DFT results

tetragonal AgMnSc2 [P4/mmm, #123] was studied in DFT-r2SCAN, where its magnetic moment per atom equals 0.82 μ_B/atom.

cubic V4NbTi [F-43m, #216] was studied in DFT-r2SCAN, where its magnetic moment per atom equals 0.26 μ_B/atom.

monoclinic Mn3La2Sb3O14 [C2/m, #12] was studied in r²SCAN+U, where its magnetic moment per atom equals 0.18 μ_B/atom.

orthorhombic PdAgO2 [Pmna, #53] was studied in DFT-r2SCAN, where its magnetic moment per atom equals 0.00 μ_B/atom.

Within DFT-r2SCAN, hexagonal Cu3PtNi3 [P63/m, #176] is found to have a magnetic moment per atom of 0.30 μ_B/atom.

tetragonal Cu2Pd3Fe [P4/mmm, #123] was studied in DFT-r2SCAN, where its magnetic moment per atom equals 0.66 μ_B/atom.

Within r²SCAN+U, rhombohedral VMgLa2O6 [R-3, #148] is found to have a magnetic moment per atom of 0.10 μ_B/atom.

tetragonal Ag2Sc2La [P4/mbm, #127] was studied in DFT-r2SCAN, where its magnetic moment per atom equals 0.20 μ_B/atom.

Within r²SCAN+rVV10, rhombohedral NpHAt2 [R3m, #160] is found to have a magnetic moment per atom of 0.00 μ_B/atom.

Within DFT-r2SCAN, orthorhombic Co6MoNb [Pmm2, #25] is found to have a magnetic moment per atom of 0.00 μ_B/atom.

Within r²SCAN+rVV10, hexagonal TiCe3Sb5 [P63/mcm, #193] is found to have a magnetic moment per atom of 0.33 μ_B/atom.

Within DFT-r2SCAN, tetragonal PuLi3N3 [I4/mmm, #139] is found to have a magnetic moment per atom of 0.14 μ_B/atom.